First-principles data

Within DD-PBE0 on HSE06 geometries, a complex of C on the O site and an O monovacancy in m-zirconium oxide (charge -1, spin 1/2, on the O site with 4 Zr at a mean 2.21 Å and the O site with 3 Zr at a mean 2.09 Å, about C1 symmetry, nucleus: Zr with 5 O at 2.07 to 2.32 Å and 1 C at 2.10 Å, 3.47 Å from the atom with the most spin) (remark: not checked against measurements) is found to have a ⁹¹Zr nuclear quadrupole coupling constant (NQCC) of 44.7 MHz.